Simulation summary

Crystal  Symmetry  Functional  Volume per atom [Å³/atom]
ZnNiSb2S5  P3m1  r²SCAN+rVV10  21